{"compound": "CaY2GaO (calcium yttrium gallium oxide)", "space_group": "P4/mmm", "method": "DFT (PBEsol)", "ΔHf [eV/atom]": -1.48}
{"compound": "PbSn2S3 (lead tin sulfide)", "space_group": "P-3m1", "method": "RPA@r²SCAN", "ΔHf [eV/atom]": -0.55}
{"compound": "STe2", "space_group": "Fmm2", "method": "MACE-MPA-0 (machine-learned potential)", "remark": "doubtful: it includes the strain energy of another functional's geometry", "ΔHf [eV/atom]": 0.13}
{"compound": "Mo2Se4Te2Zr", "space_group": "Cm", "method": "DFT (r2SCAN)", "remark": "doubtful: it includes the strain energy of another functional's geometry", "ΔHf [eV/atom]": -0.73}
{"compound": "MnPd11 intermetallic", "space_group": "Immm", "system": "FM", "method": "DFT-LDA", "remark": "doubtful: it includes the strain energy of another functional's geometry", "ΔHf [eV/atom]": -0.02}
{"compound": "Cr2Rh3", "space_group": "I4/mmm", "method": "DFT (r2SCAN)", "remark": "doubtful: it includes the strain energy of another functional's geometry", "ΔHf [eV/atom]": 0.04}
{"compound": "Ag5Zn3 intermetallic", "space_group": "Cmmm", "method": "MACE-MPA-0 (machine-learned potential)", "ΔHf [eV/atom]": -0.04}
{"compound": "MnNi5Ga4", "space_group": "P4/mmm", "method": "DFT (PBEsol)", "ΔHf [eV/atom]": -0.34}
{"compound": "Ge2HgSe4Sn", "space_group": "Cmmm", "method": "DFT (PBEsol)", "ΔHf [eV/atom]": -0.24}
{"compound": "Hg3S2Se2Zn", "space_group": "Fmm2", "method": "PET-OMat-S (machine-learned potential)", "ΔHf [eV/atom]": -0.30}
{"compound": "La2FeAlSe6", "space_group": "Fm-3m", "method": "AM05", "remark": "doubtful: it includes the strain energy of another functional's geometry", "ΔHf [eV/atom]": -0.93}
{"compound": "Pd3Mg7", "space_group": "Im-3m", "method": "mBEEF", "ΔHf [eV/atom]": -0.51}
{"compound": "Nb4GaC3", "space_group": "P63/mmc", "method": "DFT-LDA", "remark": "doubtful: it includes the strain energy of another functional's geometry", "ΔHf [eV/atom]": -0.67}
{"compound": "Lu3IrO (lutetium iridium oxide)", "space_group": "R-3c", "method": "DFT (PBEsol)", "ΔHf [eV/atom]": -1.58}
{"compound": "Mg2Hf2Nb intermetallic", "space_group": "I4/mmm", "method": "PET-OMat-S (machine-learned potential)", "remark": "doubtful: it relaxed to a cell whose proportions differ from the given one's by over 8%", "ΔHf [eV/atom]": 0.09}
{"compound": "KScBi2O6", "space_group": "R3", "method": "DFT-LDA", "remark": "doubtful: it includes the strain energy of another functional's geometry", "ΔHf [eV/atom]": -2.04}
{"compound": "Ge2STe3", "space_group": "P-3m1", "method": "PET-OMAD-S (machine-learned potential)", "remark": "doubtful: it includes the strain energy of another functional's geometry", "ΔHf [eV/atom]": -0.01}
{"compound": "Hg4AgCuAl2 intermetallic", "space_group": "R-3m", "method": "vdW-DF3-opt1", "remark": "doubtful: it includes the strain energy of another functional's geometry", "ΔHf [eV/atom]": 0.16}
{"compound": "UCoGa5 intermetallic", "space_group": "P4/mmm", "method": "PET-OMat-S (machine-learned potential)", "ΔHf [eV/atom]": -0.32}
{"compound": "Cs3NaS4 (cesium sodium sulfide)", "space_group": "Immm", "method": "SevenNet-l3i5 (machine-learned potential)", "ΔHf [eV/atom]": -0.91}
{"compound": "Ta3Co4Ge4 (tantalum cobalt germanide)", "space_group": "Immm", "method": "optB86b-vdW", "remark": "doubtful: it includes the strain energy of another functional's geometry", "ΔHf [eV/atom]": -0.29}
{"compound": "In2MgSe6Si", "space_group": "R-3", "method": "vdW-DF-cx", "remark": "doubtful: it includes the strain energy of another functional's geometry", "ΔHf [eV/atom]": -0.56}
{"compound": "Ce2PdRh5B2 (cerium palladium rhodium boride)", "space_group": "I4/mmm", "method": "DFT (r2SCAN)", "remark": "doubtful: it includes the strain energy of another functional's geometry", "ΔHf [eV/atom]": -0.74}
{"compound": "CsKS (cesium potassium sulfide)", "space_group": "Pnma", "method": "DFT (PBEsol)", "ΔHf [eV/atom]": -1.09}